Computed values

Within DFT (r2SCAN), Rh2BaB2 in I4/mmm (r2SCAN lattice parameters and atomic positions) is found to have a resistivity–mean free path product for transport along a, constant-λ approximation of 23.8 ×10⁻¹⁶ Ω m², a product of bulk resistivity and electron mean free path for current along c, with constant mean free path of 46.6 ×10⁻¹⁶ Ω m² and a resistivity scaling figure of merit ρλ (constant-λ approximation, from orientation-averaged σ) of 28.4 ×10⁻¹⁶ Ω m².
A Zn atom (bonded to 4 O and 1 H; to 4 O without the defect; 1.99 Å from the defect) at interstitial H (charge -1; as H on metal; nearest metals In at 1.8 Å, Zn at 2.0 Å, Ga at 2.9 Å, Ga at 3.0 Å and Ga at 3.2 Å) in InGaZnO4 in the amorphous phase was studied in DFT (r2SCAN) (remark: not checked against measurements; a learned potential made the glass; usually not the lowest form at this charge; includes a lasting rearrangement of the glass; without the cell's charged background, about 0.2 eV higher per unit of positive charge; with the core hole its sign may differ), where its initial-state zinc 1s core-electron binding energy minus its mean value in the film without defects equals -0.23 eV and its Zn 1s binding energy shift without final-state effects, relative to the same atom in the absence of the defect equals 0.06 eV.
gaseous OsBr4 (name: osmium tetrabromide) was studied in ωB97M-V//ωB97X-D3(BJ), where its Os 5d character of the added electron's orbital in the geometry-optimised anion equals 83 %, its Os 6s character of the added electron's orbital in the geometry-optimised anion equals 15 % and its excess-electron orbital RMS radius (optimised anion) equals 1.2 angstrom.
w-Al0.833Sc0.167N with a 180° domain wall on (10-10) (IDB*-type inversion domain wall (zigzag), one random occupation of a 216-site cell) was studied in HSE06 on r2SCAN+rVV10 geometries (remark: not checked against measurements), where its domain wall formation energy (DWE) equals 197 mJ/m² and its average domain wall migration barrier per unit area for a one-step advance of a flat wall equals 461 mJ/m².
Within r2SCAN on PBEsol geometries, Si randomly substituted for Ir in iridium in Fm-3m (2.9 defects per 100 lattice sites) is found to have an approx. Ir share of PDOS(EF) of 100 % and an approx. Si share of PDOS(EF) of 0.0 %.
the reaction CoCp2* → Co(cyclo[CCHCHCHCH])(Cp)* + H* on Co/Si-terminated CoSi(100) was studied in harmonic transition-state theory on r2SCAN+rVV10//rev-vdW-DF2 (remark: the same calculation in rev-vdW-DF2 missed its lab check on barriers; the slab's lower magnetic state isn't used), where its base-10 logarithm of the per-site reverse rate constant in s⁻¹ at 300 °C and unit coverages equals 0.6 and its log10 of the reactive uptake coefficient per gas-surface collision at T = 300 °C equals 0.0.
monolayer GeS (SnS type) (at +1% biaxial strain, in a form with the cell's two metals shifted opposite ways, on the polar form's lattice) was studied in DFT (r2SCAN) (remark: not checked against measurements), where its E_tot w.r.t. the polar form equals 245.31 meV per 4-atom cell.
A surface O atom (bonded to 4 Mg, and to Al of the adsorbate; 0.3 Å above the adsorbate-free surface's top heavy atom) beside intact adsorbed AlMe2Cl on pristine MgO (100) facet (at a coverage of 0.71/nm²) was studied in r2SCAN on r2SCAN+rVV10 geometries, where its ground-state QTAIM charge of O equals -1.71 e and its Bader charge on O in the core-hole state, including the charge of the hole equals -0.99 e.
A C atom (bonded to 4 C) of intact adsorbed tBuCOOH on pristine TiN (100) facet (at a coverage of 0.86/nm²) was studied in RPBE ΔSCF on r2SCAN+rVV10 geometries (remark: not checked against measurements; at best metastable, as a reacted form is lower; the hole is probably overscreened in this small cell), where its core-level C 1s binding-energy shift (relative to C bonded to 4 C in gaseous tBuCOOH, after adding the adsorbate-free surface's work function) equals -2.42 eV.
Pyrrole adsorbed on bare W(110) (1.13 nm² cell) was studied in RPBE//r2SCAN+rVV10 (remark: not checked against measurements), where its energy change on adsorption of the intact molecule (negative if bound) equals -1.01 eV.
Within r2SCAN-D4//rev-vdW-DF2, the sublimation Rh2(C8H10F3N2)4(s) → Rh2(C8H10F3N2)4(g) (C8H10F3N2 has SMILES CC(C)(C)c1cc(C(F)(F)F)[n-]n1) (molecular crystal, I41/a, Z = 2 (primitive cell), ordered model of the disordered structure) (remark: the same calculation in rev-vdW-DF2 missed its lab check on differences between like compounds) is found to have a static sublimation energy without vibrational contributions of 165.9 kJ/mol, a latent heat of sublimation at 298 K, estimated by subtracting 2RT from the static energy of 160.9 kJ/mol and a D4 London dispersion contribution to the sublimation energy (no vibrations) of 117.2 kJ/mol.
Within HSE06 on r2SCAN geometries, an O atom (bonded to 3 In and 1 Ga; 2.01 Å from the defect) at interstitial H (charge -1; as a hydroxyl; nearest metals Zn at 2.3 Å, Zn at 2.5 Å, In at 2.5 Å, In at 2.8 Å and Ga at 3.0 Å) in amorphous In-Ga-Zn-O (In:Ga:Zn = 3:1:1) (remark: such values missed their lab check; a learned potential made the glass; metals trap two of the electrons, and in HSE06 such forms are almost never as stable as charge +1; includes a lasting rearrangement of the glass) is found to have a nuclear quadrupole coupling constant C_Q of ¹⁷O of 1.57 MHz.
A free-standing 0.43 nm thick (0001) film of Os in P63/mmc (2 atomic layers) was studied in RPBE on rescaled r2SCAN geometries (remark: this method missed its lab check on elements' work functions), where its work function Φ equals 4.90 eV.
Within DFT (r2SCAN), Al in Fm-3m (in shear on (111) along [1-10], other stresses relaxed) is found to have a lowest phonon frequency at 10.5% shear strain (small-supercell wavevectors, translational modes excluded, negative if imaginary) of 2.71 THz and a lowest phonon frequency at 14% shear strain (small-supercell wavevectors, translational modes excluded, negative if imaginary) of 1.31 THz.
The reaction [C5H8O2]H* + RuO4 → [C5H8O2]ORuO2(OH)* at a full inhibitor layer of pivalic acid (bound by tBuCOOH + NH2* → C5H9O2* + NH3; 3.4 per nm²) on NH2/NH-terminated amorphous Si3N4 (4.3 NH2/nm², 4.3 NH/nm²) (1.16 nm² surface unit cell, gas-phase pressure of 10 Pa) was studied in transition-state theory on rev-vdW-DF2//r2SCAN+rVV10 (remark: not checked against measurements; an unconfirmed saddle; its edge-sharing tetrahedra may be unusually reactive; its electronic state is in doubt; one patch of a glass that a learned potential made; the slab has a lower form; with estimated vibrations), where its log10 of the net turnover frequency in s⁻¹ at 150 °C, neglecting competing reactions equals -10.4, its log10 of the net turnover frequency in s⁻¹ at 250 °C, neglecting competing reactions equals -8.2 and its log10 of the net turnover frequency in s⁻¹ at 350 °C, neglecting competing reactions equals -7.0.
W-substituted beta-Ga2O3 (C2/m, Ga-site fraction 2.5%, dopant concentration 9.5×10²⁰ cm⁻³) (periodic supercell, dopant charge state q = 0, site next to 6 O, undoped r2SCAN cell parameters, SOC not included) was studied in LAK on r2SCAN geometries (remark: not checked against measurements; dopant states pin the Fermi level, so the carrier count is an estimate), where its doping-induced conduction band edge shift ΔEc for the lowest split level (majority spin) equals 0.045 eV, its spectral weight of the lowest level arising from conduction-band-edge splitting in the majority-spin channel equals 78 %, its doping-induced shift of the second-lowest sublevel of the split conduction band edge (majority spin) equals 0.201 eV and its spectral weight of the second-lowest level into which the conduction band edge splits (majority spin) equals 15 %.
the gas-phase dissociation SnCl3(acac) → SnCl2(acac) + Cl (acac: acetylacetonato) was studied in r2SCAN-D4//ωB97X-D3(BJ) (remark: not checked against measurements), where its 0 K bond dissociation energy equals 3.43 eV.
Within rev-vdW-DF2, the Pd adatom defect in free-standing monolayer h-BN (remark: such values missed their lab check) is found to have an E(+1/0) - E_VBM of -0.27 eV and a CTL (+1/0) w.r.t. vacuum of -6.24 eV.
Within ωB97M-V//r2SCAN+rVV10 with a CCSD(T) cluster correction, the reaction O-H* + O-SiH2(NEt2)* → (O)2SiH2* + HNEt2 (later ligand exchange; following O-H* + SiH2(NEt2)2 → O-SiH2(NEt2)* + HNEt2; the grafted Si is bonded to one O of the surface) on OH-terminated amorphous SiO2 (4.1 OH/nm²) (lateral cell area of 1.45 nm²) (remark: not checked against measurements; may be largely strain; one patch of a glass that a learned potential made) is found to have an energy of reaction to the separated products of 0.21 eV, a ΔE(ads. products), pre-desorption reaction energy of -0.38 eV and an energy of desorption of the gaseous product of 0.59 eV.
Within rev-vdW-DF2, CH2C(C)C(CH)CH2* → CH2C(C)C(C)CH2* + H* on Ru(10-15) (remark: this method missed its lab check) is found to have a reaction barrier measured from the adsorbed reactant of 0.38 eV.
Within optB88-vdW//rev-vdW-DF2, SiCH3* → CH3* + Si* on Mo(110) (remark: the same calculation in rev-vdW-DF2 missed its lab check) is found to have a reaction barrier measured from the adsorbed reactant of 1.23 eV.
Within ωB97M-V//ωB97X-D3(BJ), RuBr(CO)4 → Ru(CO)4 + Br (gas phase) (remark: not checked against measurements) is found to have a 0 K bond dissociation energy of 2.42 eV.
Within DFT (r2SCAN), gold interstitial migration in dititanium nitride in P4_2/mnm is found to have a local magnetic moment on Au in the transition state of 0.0 Bohr magnetons, a relaxation volume ΔV_rel at the transition state of 17.9 Å3, a minimum Au-Ti distance at the transition state of 2.32 angstrom and a minimum Au-N distance at the transition state of 2.61 angstrom.
Within PBE0-D3(BJ)/SMD//B3LYP-D4, the H3PO4-aided Si-N hydrolysis step in aqueous etching of hydrogen-rich nitride or polysilazane (cluster model SiH2(NH2)-NHSiH3) (1 M etchant, 3 more waters treated explicitly, associative channel) (remark: this method missed its lab check; no saddle was found, so a constrained structure stands in for it) is found to have a G_rel of the 6th TS (Si–N bond scission, T = 25 °C, zero at separated reactants) of -10.0 kJ/mol.